First-principles data

With r²SCAN, we obtain for orthorhombic lanthanum dititanate (Cmc2_1, no. 36) an effective mass of electrons of 2.00 m₀.

Calculations on Yb4OCl6 (P6_3mc, no. 186) with r²SCAN yield an effective mass of electrons of 0.36 m₀.

With r2SCAN+U, we obtain for BiNiO5As (P-1, no. 2) an effective mass of electrons of 1.40 m₀.

Calculations on TmDy3Tl4S8 (R-3m, no. 166) with r2SCAN+rVV10 yield an effective mass of electrons of 0.95 m₀.

Calculations on InRb3S3 (C2/m, no. 12) with r2SCAN+rVV10 yield an effective mass of electrons of 0.36 m₀.

Calculations on AlSeCl7 (P1, no. 1) with r2SCAN+rVV10 yield an effective mass of electrons of 16.00 m₀.

Calculations on UBa2O5 (C2/c, no. 15) with r²SCAN yield an effective mass of electrons of 36.00 m₀.

Calculations on SmPr2Rb3O6 (C2/m, no. 12) with r²SCAN yield an effective mass of electrons of 0.62 m₀.

Calculations on ScAgS2 (R3m, no. 160) with r²SCAN yield an effective mass of electrons of 0.75 m₀.

With r²SCAN, we obtain for TcCs2OF5 (I4mm, no. 107) an effective mass of electrons of 8.40 m₀.

With r²SCAN, we obtain for NpLa3O6Cl3 (P6_3/m, no. 176) an effective mass of electrons of 4.20 m₀.

With r²SCAN, we obtain for Rb3Ca(AsO4)2 (C2/m) an effective mass of electrons of 4.70 m₀.

With r²SCAN, we obtain for RhLaF6 (R-3, no. 148) an effective mass of electrons of 2.80 m₀.

Calculations on Cs2IF7 (C2/c) with r²SCAN yield an effective mass of electrons of 5.40 m₀.

Calculations on K4Co3F12 (C2/m) with r2SCAN+U yield an effective mass of electrons of 46.00 m₀.

With r²SCAN, we obtain for TiBeLaN3 (P2_1/m, no. 11) an effective mass of electrons of 1.10 m₀.

Calculations on CrPbNaCl6 (P-31c, no. 163) with r2SCAN+U+rVV10 yield an effective mass of electrons of 5.50 m₀.

With r2SCAN+U+rVV10, we obtain for MnPbSrBr6 (P-31c, no. 163) an effective mass of electrons of 0.72 m₀.

Calculations on C14H17BrN2 (P2_1, no. 4) with r2SCAN+rVV10 yield an effective mass of electrons of 4.00 m₀.

With r²SCAN, we obtain for BiLiSe2 (R-3m, no. 166) an effective mass of electrons of 0.23 m₀.

With r2SCAN+U, we obtain for FeMnMgO4 (P4_122, no. 91) an effective mass of electrons of 0.96 m₀.

With r²SCAN, we obtain for AuPdCs2O4 (Amm2, no. 38) an effective mass of electrons of 3.90 m₀.

With r2SCAN+rVV10, we obtain for Bi3Sr5N (I4/mcm, no. 140) an effective mass of electrons of 0.61 m₀.

With r²SCAN, we obtain for VO2F (P1) an effective mass of electrons of 3.60 m₀.

With r2SCAN+rVV10, we obtain for AgMnInTe3 (Cm) an effective mass of electrons of 0.24 m₀.

With r²SCAN, we obtain for Ba2Sb2O5 (P2_1/c, no. 14) an effective mass of electrons of 0.62 m₀.

Calculations on LiBH4·H2O (P21/c) with r2SCAN+rVV10 yield an effective mass of electrons of 0.66 m₀.

With r2SCAN+rVV10, we obtain for C14H14ClN (P-1, no. 2) an effective mass of electrons of 2.80 m₀.

Calculations on PmMo3(BO3)4 (R32) with r2SCAN+U yield an effective mass of electrons of 13.00 m₀.

Calculations on SnEuI4 (C2/m, no. 12) with r2SCAN+rVV10 yield an effective mass of electrons of 0.47 m₀.

With r²SCAN, we obtain for FeK2C4O4 (Fddd, no. 70) an effective mass of electrons of 5.80 m₀.

Calculations on PuRb2Br2Cl4 (C2/m, no. 12) with r2SCAN+rVV10 yield an effective mass of electrons of 21.00 m₀.